Computed values

formula & symmetry & system & method & remark & result \\
\hline
Zn$_{6}$In$_{5}$GaAs$_{6}$Te$_{6}$ & Pm, No. 6 & - & r²SCAN+rVV10 & - & compression modulus 56 GPa \\
Ti5Re2O14 & P21/c & - & r2SCAN & - & average volume per atom 10.6 A^3/atom \\
Y$_{3}$Pd$_{2}$ & R$\bar{3}$, No. 148 & elements: metals & r2SCAN & another defect is cheaper & lowest formation energy of an A$_{B}$ + B$_{A}$ antisite defect pair 1.65 eV \\
SrTh$_{2}$ON$_{2}$ & I4/mmm, No. 139 & - & r2SCAN & - & net spin moment 0.00 Bohr magnetons per atom \\